Simulation summary

| compound | method | bulk modulus [GPa] |
|---|---|---|
| orthorhombic CdP$_2$ | r2SCAN+rVV10 | 65 |